AM05 run on LaNi6Cu6 (space group C2/m), Co_Ni (12-fold site), site fraction 1/12 finished: density of states within about 0.4 eV of the Fermi level = 0.915 states/eV per atom, spin polarisation near the Fermi level = -15.36 %, largest spin moment on one atom = 1.307 μB
GGA-PBEsol run on FePt8, slab cut parallel to the (100) plane, film thickness ~8 Å, {110}-oriented with respect to the parent cubic axes, Ag in place of the outermost Pt finished: net moment = 0.5 μB per atom
r²SCAN run on Ta5Nb3C4 (space group Cm) finished: lattice constant a = 11.29 Å, lattice constant b = 3.119 Å, lattice constant c = 10.81 Å
LDA run on CsAgBr2(001) surface (space group P4/nmm), film thickness 10.1 Å finished: electron affinity = 3.5 eV
PET-MAD-S 1.6+D3(BJ) (machine-learned potential) run on BeZnSe2 (space group Pmc21) finished: energy of formation = -0.9 eV per atom
GGA-PBEsol run on SrPtWO6(11-20) surface (space group P312), film thickness 7.9 Å (remark: doubtful: a missing or small moment may come from starting with too little spin, or none) finished: ionization potential = 5.6 eV
HSE06 run on SrCuGe(11-20) surface (space group P63/mmc), film thickness 4.1 Å finished: theoretical band gap = 0.0 eV
r²SCAN run on LiFeSiO4 (space group Pc), neutral O vacancy (site 3 of 4), 28-atom cell finished: largest spin moment on one atom = 3.900 μB
GGA-PBEsol run on MgGd3O (space group R-3m) finished: density of states within about 0.4 eV of the Fermi level = 1.217 states/eV per atom, largest spin moment on one atom = 6.967 μB
B3LYP run on HfTi4S10 (space group P-3m1), neutral V_S (site 5 of 5), 45-atom simulation cell (remark: doubtful) finished: theoretical widest gap near the Fermi level = 0.549 eV, theoretical gap between filled and empty levels = 0.410 eV
GW (G0W0 from r2SCAN) run on Ca2MgO3 (space group P-3m1), As substituting for O (next to 3 Ca and 3 Mg), 1 in 12 finished: theoretical widest gap near the Fermi level = 2.461 eV, theoretical gap between filled and empty levels = 1.487 eV
HSE06 run on BaAlSnH(11-20) surface (space group P3m1), film thickness 11.4 Å finished: ionization potential = 4.0 eV